Calculations on the (110) surface of Cs2PtH6 in Fm-3m (12.5 Å film) with DFT (PBEsol) yield a distance between the film's outermost nuclei of 11.49 Å and a shortest distance between two atoms of 1.628 Å.

With DFT (r2SCAN), we obtain for a substitutional Ge dopant (GeSb) in rhombohedral antimony (1 of 32 replaced) a lattice constant a of 4.304 Å, a lattice constant c of 11.69 Å, a mean distance from the doped site to its 6 nearest neighbours of 3.072 Å and a change in volume per atom of -0.688 %.